First-principles data

Na₂CdCl₂Br₂ in I4/mmm was studied in GGA-PBEsol, where its volume equals 28.3 Å3/atom.